Q: What does DFT-PBEsol give for polar orthorhombic (Pca21) Hf0.5Zr0.5O2 with Al on 12.5% of the cation sites and compensating vacancies on 3.12% of the O sites (clamped to the polar phase's (001) plane at 0% biaxial strain, in its own lowest orientation, one quasi-random Hf14Zr14Al4O62 cell) (remark: not checked against measurements; a more distorted form of the stress-free polar phase is lower; the best-oriented polar phase is strongly distorted)?
A: The total energy difference with respect to the Pca2_1 ferroelectric film is 0.0 meV per formula unit.

Task: estimate the HSE06 on r2SCAN+rVV10 geometries result for monoclinic Hf0.5Zr0.5O2, space group P21/c, doped with strontium (6.25% of cation sites) and containing 3.12% compensating oxygen vacancies (epitaxially strained to the (001) plane of the polar phase at 0% biaxial strain, in its own lowest-energy orientation, single Hf15Zr15Sr2O62 SQS) (remark: not checked against measurements).
Answer: total energy difference with respect to the Pca2_1 ferroelectric film -31.4 meV per formula unit

Q: What does DFT-r2SCAN give for tetragonal (P42/nmc) ZrO2 (clamped to the polar phase's (011) plane at 0% biaxial strain, in its own lowest orientation) (remark: the same calculation in r2SCAN+rVV10 missed its lab check)?
A: The total energy difference with respect to the Pca2_1 ferroelectric film is 34.1 meV per formula unit.

Q: What does DFT (LDA) give for polar orthorhombic HfO2 (space group 29) with a cation-site Ti fraction of 12.5% (epitaxially strained to the (111) plane of the polar phase at 0% biaxial strain, in its own lowest-energy orientation, single Hf28Ti4O64 SQS) (remark: not checked against measurements)?
A: The total energy difference with respect to the Pca2_1 ferroelectric film is 0.0 meV per formula unit.

Q: What does DFT-r2SCAN give for monoclinic (P21/c) HfO2 with Gd on 12.5% of the cation sites and compensating vacancies on 3.12% of the O sites (clamped to the polar phase's (111) plane at +2% biaxial strain, in its own lowest orientation, one quasi-random Hf28Gd4O62 cell) (remark: not checked against measurements)?
A: The total energy difference with respect to the Pca2_1 ferroelectric film is 7.5 meV per formula unit.

Task: estimate the HSE06 on r2SCAN+rVV10 geometries result for Ga:ZrO2 in the antipolar Pbca phase, 6.25 cation% Ga, with compensating V_O on 1.56% of O sites (epitaxially strained to the (111) plane of the polar phase at +2% biaxial strain, in its own lowest-energy orientation, single Zr30Ga2O63 SQS) (remark: not checked against measurements).
Answer: total energy difference with respect to the Pca2_1 ferroelectric film 21.2 meV per formula unit

Task: estimate the DFT (LDA) result for polar orthorhombic Hf0.5Zr0.5O2 (space group 29) with a cation-site Sn fraction of 6.25% (epitaxially strained to the (111) plane of the polar phase at +2% biaxial strain, in its own lowest-energy orientation, single Hf15Zr15Sn2O64 SQS) (remark: not checked against measurements).
Answer: total energy difference with respect to the Pca2_1 ferroelectric film 0.0 meV per formula unit

Q: What does DFT-r2SCAN give for orthorhombic Hf0.5Zr0.5O2 (space group Pbca, antipolar) (epitaxially strained to the (011) plane of the polar phase at +3% biaxial strain, in its own lowest-energy orientation, single Hf16Zr16O64 SQS) (remark: not checked against measurements)?
A: The total energy difference with respect to the Pca2_1 ferroelectric film is 14.1 meV per formula unit.

Q: What does HSE06 on r2SCAN+rVV10 geometries give for antipolar orthorhombic (Pbca) ZrO2 with La on 12.5% of the cation sites and compensating vacancies on 3.12% of the O sites (clamped to the polar phase's (001) plane at 0% biaxial strain, in its own lowest orientation, one quasi-random Zr28La4O62 cell) (remark: not checked against measurements; the polar phase is strongly distorted)?
A: The total energy difference with respect to the Pca2_1 ferroelectric film is 6.8 meV per formula unit.